1. K2IrO4(001) slab (C2/m, #12), 11.6 Å thick film: BEEF-vdW magnetic moment 0.14 μB/atom
2. PrAgSb2 (P4/nmm), (100) surface, 6.5 Å film: DFT-PBEsol calculated band gap Eg 0.00 eV
3. HgZnSe2 (I-42d), In substituting for Zn, 1 in 8: DFT (LDA) (remark: doubtful: it includes the strain energy of another functional's geometry) substitution energy 0.86 eV
4. Mg2TeCl2 (R-3m, #166), bismuth on the tellurium site (Bi_Te), substituted fraction x = 1/7: SCAN+rVV10 (remark: doubtful: the moment doesn't fit the electron count, so bands are partly filled on this k-mesh) calculated max. energy gap near EF 1.042 eV, calculated HOMO-LUMO energy gap ΔEHL 0.000 eV